Calculated properties

When Sc8Se6Te3S3 (P2/m) is calculated with vdW-DF-cx (remark: doubtful: it includes the strain energy of another functional's geometry), the mixing enthalpy with respect to R-3m Sc4Se3Te3 and R-3m Sc4Se3S3 is 21.79 meV atom⁻¹.